{"compound": "α-quartz silicon(IV) oxide", "space_group": "P3_221, #154", "system": "pair made of P on the Si site and P on the Si site, charge +1, spin 1/2, about C1 symmetry, nucleus: P with 4 O at 1.56 to 1.93 Å, part of the defect and with the most spin", "method": "PBEsol on HSE06 geometries", "remark": "this charge is never the stable one", "Voronoi atomic spin population ρ [electrons]": 0.508}
{"compound": "monoclinic HfO2", "space_group": "P21/c", "system": "W on Hf's site, charge 0, spin 1, about C1 symmetry, nucleus: Hf with 7 O at 2.05 to 2.24 Å, 3.42 Å from the atom with the most spin", "method": "PBEsol on HSE06 geometries", "Voronoi atomic spin population ρ [electrons]": 0.008}
{"compound": "elemental silicon", "system": "pair made of O in an interstitial position and a Pt substitutional, charge -1, spin 1/2, about Cs symmetry, nucleus: Si with 4 Si at 2.32 to 2.37 Å, 3.86 Å from the atom with the most spin, mean of 2 alike", "method": "r²SCAN on HSE06 geometries", "remark": "sensitive to the k-mesh", "Voronoi atomic spin population ρ [electrons]": 0.024}
{"compound": "beta-trisilicon tetranitride", "system": "As on the N site, charge -1, spin 1/2, on the N site with 3 Si at a mean 1.74 Å, about C1 symmetry, nucleus: Si with 4 N at 1.72 to 1.80 Å and 1 Si at 2.44 Å, 2.44 Å from the atom with the most spin", "method": "PBEsol on HSE06 geometries", "remark": "this charge is never the stable one", "Voronoi atomic spin population ρ [electrons]": 0.164}
{"compound": "4H-SiC", "space_group": "P63mc", "system": "interstitial Ti, 4H polytype, charge 0, spin 1, about Cs symmetry, nucleus: Si with 4 C at 1.79 to 1.99 Å and 1 Ti at 2.22 Å, 2.22 Å from the atom with the most spin, mean of 2 alike", "method": "PBEsol on HSE06 geometries", "remark": "the ground state is unsure", "Voronoi atomic spin population ρ [electrons]": 0.058}
{"compound": "orthorhombic disilicon dinitride oxide", "space_group": "Cmc2_1, #36", "system": "N-on-O antisite defect, charge +1, spin 1, about Cs symmetry, nucleus: Si with 1 O at 1.62 Å and 3 N at 1.71 to 1.74 Å, 4.17 Å from the atom with the most spin, mean of 2 alike", "method": "r²SCAN on HSE06 geometries", "remark": "HSE06, which gave the structure, may spread the hole too far", "Voronoi atomic spin population ρ [electrons]": 0.003}